Simulation summary

Cd3Zn2S4Te (C2), Au substituting for Cd (site 1 of 3), 1 in 9 by hybrid DFT (HSE06) (remark: doubtful) => calculated largest energy gap near the Fermi level 0.747 eV
triclinic ordered In₀.₂₅Ga₀.₇₅P₀.₂₅As₀.₇₅ (No. 1), selenium dopant on an arsenic site (next to 2 Ga and 2 In), substituted fraction x = 1/12 by hybrid DFT (HSE06) => calculated largest energy gap near the Fermi level 1.027 eV, calculated gap between the highest occupied and lowest unoccupied levels 0.000 eV
hexagonal lead(II) sulfide (PbS) (No. 194), tin dopant on a lead site, substituted fraction x = 1/18 by hybrid DFT (HSE06) => calculated largest energy gap near the Fermi level 0.252 eV, calculated gap between the highest occupied and lowest unoccupied levels 0.252 eV; vs experiment: undoped PbS (Fm-3m): band gap 0.41 eV (direct)
tetragonal zirconium germanate (ZrGeO₄) (No. 88), nickel dopant on a zirconium site, substituted fraction x = 1/4 by CAM-B3LYP (remark: doubtful) => calculated largest energy gap near the Fermi level 4.809 eV